DFT results

ωB97M-V//r2SCAN+rVV10 gives the reaction BuSH → SBu* + H* (by S-H scission, opening one of the surface's Si-Si bonds; BuSH = butanethiol) on (OH + H)/Si(100)-(2×1) (1 OH and 1 H per dimer, all OH on the same side of the row) (1.18 nm² surface unit cell) (remark: not checked against measurements) a ΔE_rxn (separated reactants → adsorbed products, surface annealed) of -0.47 eV.
r2SCAN+rVV10//rev-vdW-DF2 predicts that surface decomposition of AlH3I* to AlH2I* + H* on the Al termination of θ-CuAl2(001) (remark: this method puts whole depositions too far uphill) has an energy change of the surface reaction, each species adsorbed on its own of 0.48 eV.